Simulation summary

Q: What does rev-vdW-DF2 give for the reaction MoO(EtCp)* → Mo(EtCp)* + O* on Mo(110) (remark: this method puts whole depositions too far uphill)?
A: The reaction energy at infinite separation of the adsorbed species is -0.01 eV.

Task: estimate the RPBE//rev-vdW-DF2 result for atomic boron adsorbed as a layer on Ir(111) (cell cross-section 1.03 nm^2) (remark: the surface itself rearranges).
Answer: average formation energy per adsorbate at a coverage of 13.6 nm⁻², relative to gas-phase BH3 and H2 -0.98 eV, average formation energy per adsorbate at a coverage of 15.5 nm⁻², relative to gas-phase BH3 and H2 -0.98 eV, average formation energy per adsorbate at a coverage of 17.4 nm⁻², relative to gas-phase BH3 and H2 -0.96 eV and average formation energy per adsorbate at a coverage of 21.3 nm⁻², relative to gas-phase BH3 and H2 -0.94 eV